Computed values

- trimethylsilylated α-cristobalite SiO2(101) (2.4 OSiMe3/nm², 2.4 OH/nm²), N atom (in a molecule with no bond to the surface; bonded to 2 C and Hf; one of 4 alike) of intact adsorbed Hf(NEtMe)4, surface coverage 0.61 nm⁻²: HSE06 ΔSCF on r2SCAN+rVV10 geometries (remark: not checked against measurements; one of several forms of this termination) core-level N 1s binding-energy shift (relative to N bonded to 2 C and Hf in gaseous Hf(NEtMe)4) -0.67 eV
- hydroxylated m-HfO2(-111) surface with terminal OH, bridging OH and H2O coverages of 2.3, 2.3 and 2.3 nm⁻², N atom (bonded to 2 C and Hf; one of 3 alike) of intact adsorbed Hf(NEtMe)4, surface coverage 0.76 nm⁻²: r2SCAN ΔSCF on r2SCAN+rVV10 geometries (remark: not checked against measurements; at best metastable, as a reacted form is lower; a bond of the surface opens) core-level N 1s binding-energy shift (relative to N bonded to 2 C and Hf in gaseous Hf(NEtMe)4) -0.62 eV, initial-state part of the N 1s shift (relative to N bonded to 2 C and Hf in gaseous Hf(NEtMe)4) 0.18 eV, final-state (screening) part of the N 1s shift (relative to N bonded to 2 C and Hf in gaseous Hf(NEtMe)4) -0.80 eV